{"formula": "ScZr2Te4", "sg": "C2/m", "xc": "r²SCAN+rVV10", "bulk modulus [GPa]": 60}
{"formula": "Fe5Al4", "sg": "I4/mmm", "xc": "r²SCAN, for the best-conducting or the mean polarisation", "remark": "above a zero of ε1 at 1.65 eV that is too damped to count", "energy of the lowest plasmon for the best-conducting or the mean polarisation [eV]": 18.51}
{"formula": "Zr2Si", "sg": "I4/mcm", "xc": "r²SCAN", "resistivity at 300 K of a square wire 8 nm wide in r2SCAN, with any correction for spin-orbit coupling [μΩ cm]": 20.0, "Drude lifetime of the electrons at 300 K in r2SCAN, with any correction for spin-orbit coupling [fs]": 19.1, "phonon-limited resistivity at 77 K by Ziman's formula in r2SCAN, with any correction for spin-orbit coupling [μΩ cm]": 2.44, "plasma energy in r2SCAN, with any correction for spin-orbit coupling [eV]": 3.54, "rise of the phonon-limited resistivity with temperature at 300 K in r2SCAN, with any correction for spin-orbit coupling [% per K]": 0.380, "ratio of the highest to the lowest resistivity by direction": 2.61}
{"formula": "Hg3BeS4", "sg": "I-42m", "xc": "rev-vdW-DF2", "volume [Å³/atom]": 23}
{"formula": "Ca2InTaO6", "sg": "P21/c", "xc": "r²SCAN", "energy of formation [eV/atom]": -3.0}
{"formula": "Hf3BN2", "sg": "Immm", "xc": "r²SCAN, Reuss's bound at 300 K", "Reuss bulk modulus at 300 K by r2SCAN [GPa]": 232.4}
{"formula": "rhombohedral Ni3C(11-23)", "case": "spin-paired calculation", "xc": "r²SCAN", "work function [eV]": 5.1}
{"formula": "Nb3Te2", "sg": "I4/mmm", "xc": "r²SCAN+rVV10", "shear modulus [GPa]": 33, "Young's modulus [GPa]": 84}
{"formula": "MgCdZn2S4", "sg": "Pc", "xc": "r²SCANh, of the electrons alone, at long wavelengths", "birefringence": 0.021, "refractive index": 2.174}
{"formula": "Rb6MgCl8", "sg": "Fm-3m", "xc": "r²SCAN", "shear modulus [GPa]": 9, "Young's modulus [GPa]": 23}
{"formula": "Hf2Zr2N3", "sg": "C2/m", "xc": "Meep, on r²SCAN", "wire-grid extinction ratio at 365 nm [dB]": 20.4, "wire-grid transmittance at 365 nm [%]": 64}
{"formula": "TeO3", "sg": "R-3c", "xc": "an optimally tuned hybrid (PBE-based)", "tuned share of exact exchange at short range [%]": 24.5, "spread of the Wannier function that it's tuned on [Å²]": 0.82}
{"formula": "BaAs2S4", "sg": "P1", "xc": "r²SCAN+rVV10", "shear modulus [GPa]": 8, "Young's modulus [GPa]": 22}
{"formula": "CaMg2Bi2", "sg": "P-3m1", "xc": "DD-r²SCANH with spin-orbit coupling", "excess of the least direct gap over the band gap by DD-r2SCANH [eV]": 0.01}
{"formula": "Ho5Tl2Sb2(401)", "sg": "Cmce", "xc": "r²SCAN", "work function [eV]": 3.6}
{"formula": "Mg2ZnSeS2", "sg": "Cmc21", "xc": "G0W0 with spin-orbit coupling", "theoretical band gap [eV]": 4.5}